First-principles data

r²SCAN predicts that tetragonal CdPbSe2 (P4/mmm) (on the lattice of PbHgSe2) has an average nearest-neighbour interatomic distance of 2.913 Å and an average nearest-neighbor distance at the 10-coordinate Cd site of 3.383 Å. SevenNet-l3i5 (machine-learned potential) gives rhombohedral ordered LaP0.8Sb0.2 (R-3m) a Voigt–Reuss–Hill shear modulus of 34.39 GPa, a Hill Young's modulus E_H of 88.76 GPa, a C11 of 111.0 GPa, a C12 of 43.37 GPa, a C13 of 55.12 GPa and a C33 of 106.3 GPa.